DFT results

diamond cubic Si [Fd-3m], interstitial Au, charge +1 by r2SCAN meta-GGA (remark: rough, as an atom is too loosely held to be harmonic) -> on-site IFC of Au (softest axis) 1.3 eV/Å², on-site force constant of Au along the intermediate principal axis 11.7 eV/Å², largest eigenvalue of the on-site force-constant matrix of Au 11.7 eV/Å²
3C-SiC [F-43m], interstitial Au, charge +1 by GGA-PBEsol (remark: from a small supercell, whose images affect the defect strongly) -> on-site IFC of Au (softest axis) 4.3 eV/Å², on-site force constant of Au along the intermediate principal axis 18.8 eV/Å², largest eigenvalue of the on-site force-constant matrix of Au 26.1 eV/Å²